formula  symmetry  case  method  frequency below which heat is carried in 100 nm grains (50%) [cm-1]  frequency below which heat is carried in 100 nm grains (90%) [cm-1]
Gd2SiO5  C2/c, No. 15  at T = 600 K  r2SCAN  52  296
ZnMn(CO3)2  R-3, No. 148  at T = 600 K  r²SCAN+U  100  264
TiP2S6  Fdd2  at 600 K  r2SCAN  36  114
K4Hf5O12  P-3m1, No. 164  at T = 300 K  r2SCAN  72  259
CeBiOS2  P4/nmm, No. 129  at T = 300 K  r²SCAN+rVV10  94  342
CuMnAsS4  Imma, No. 74  at T = 300 K  r2SCAN  59  172
monoclinic TmNbO4  -  at T = 300 K  r2SCAN  85  366
Mg7NiO8  P4/mmm, No. 123  at T = 600 K  r²SCAN+U  174  423
Cu2ZnSiTe2S2  Fmm2  at 600 K  r2SCAN  43  72
Co2MnSe4  Fd-3m, No. 227  at T = 300 K  r2SCAN  65  153
defect chalcopyrite ZnGa2S4  -  at T = 300 K  r2SCAN  64  104
CdO  I4/mcm  at 300 K  r2SCAN  57  163
BaS2  C2/c  at 300 K  r²SCAN+rVV10  53  108
ZnCo4O8  C2/m, No. 12  at T = 300 K  r²SCAN+U  184  371
Ag2Zn(CO3)2  R-3, No. 148  at T = 300 K  r2SCAN  49  205
Mg2Ga2S5  P-3m1, No. 164  at T = 300 K  r²SCAN+rVV10  94  174